- triclinic RbAg₂IBr₆ [P1]: r2SCAN+rVV10 electrons per atom (filled shells, Br 4p) 5.4, band centre from the valence band top (filled shells, Br 4p) -2.17 eV
- tetragonal Ti₄Ir₅Al [P4/mmm]: r2SCAN mean Bader basin volume (Ti) 8.8 Å³, mean Bader basin volume (Ir) 21.4 Å³, mean Bader basin volume (Al) 5.1 Å³
- CdInPuBr6 [P-31c]: r2SCAN+U electrons per atom (filled shells, Cd 4d) 10, band centre from the valence band top (filled shells, Cd 4d) -8.04 eV, electrons per atom (filled shells, In 5s) 1.9, band centre from the valence band top (filled shells, In 5s) -2.19 eV, electrons per atom (filled shells, In 5p) 0.7, electrons per atom (filled shells, Pu 6d) 1.8
- monoclinic AgCu(NH₃)₄(SCN)₃ [C2/m]: HSE06 theoretical band gap 3.57 eV
- rhombohedral Mg₄Pt₃ [R-3m]: r2SCAN states at the Fermi level 0.30 per eV per atom
- cubic Ho₆Mn₂₃ [Fm-3m]: r2SCAN permittivity at 633 nm (ε1) -0.06, permittivity at 633 nm (ε2) 22
- cubic Fr₂RbYCl₆ [Fm-3m]: r2SCAN + SOC valence spin splitting 0.00 meV, valence spin splitting coefficient α 0.00 eV Å, conduction spin splitting 0.00 meV, conduction spin splitting coefficient α 0.00 eV Å
- La4Cu6MnS10 [P-1]: r2SCAN mean Bader charge (La) 1.89 e, mean Bader charge (Cu) 0.46 e, mean Bader charge (Mn) 1.26 e, mean Bader charge (S) -1.16 e
- La2Ni3IrSi4 [P-4m2]: r2SCAN nearest neighbours (Ni–Si) 2.35 Å, nearest neighbours (Ir–Si) 2.40 Å, nearest neighbours (La–Ni) 3.12 Å
- monoclinic Rb₂MgU₂Se₆ [C2/m]: r2SCAN+rVV10 formation energy -1.54 eV per atom
- monoclinic RbNa₇Co₂O₆ [C2/m]: r2SCAN electron mass (at 25° from the normal to the ab plane) 0.78 m_e, electron mass (along b) 0.91 m_e, electron mass (at 25° from a) 1.0 m_e
- Ir2CuAl8 [Immm]: r2SCAN mean Bader charge (Ir) -5.14 e, mean Bader charge (Cu) -0.80 e, mean Bader charge (Al) 1.38 e
- KCu2AsS3 [P-1]: r2SCAN mean electron effective mass 1.70 electron masses
- NaOsO2F2 [P21/c]: r2SCAN shifted to the HSE06 gap refractive index at 589 nm (perpendicular to the bc plane) 2.44, refractive index at 589 nm (along b) 3.43, refractive index at 589 nm (along c) 4.79
- tetragonal BaIn₂Ge₂ [I4/mmm]: r2SCAN states at the Fermi level 0.32 per eV per atom
- orthorhombic Pa₂Se₄Br [Ima2]: r2SCAN+rVV10 states at the Fermi level per eV per atom of its element (Pa 6d) 0.062, states at the Fermi level per eV per atom of its element (Pa 5f) 0.76, states at the Fermi level per eV per atom of its element (Se 4p) 0.015, states at the Fermi level per eV per atom of its element (Br 4p) 0.016